DFT results

r²SCAN+rVV10//rev-vdW-DF2 run on Mo(PhEt)2 adsorbed on Mo(321) precovered with 7.8 O per nm², 1.67 nm² cell, PhEt: ethylbenzene (remark: the same calculation in rev-vdW-DF2 missed its lab check on clean surfaces; a pose with a barely broken bond is lower; an adsorbate's ring lies on the surface, and has nearly left its metal; an adsorbed state may be short-lived) finished: adsorption energy (negative values indicate binding) = -3.06 eV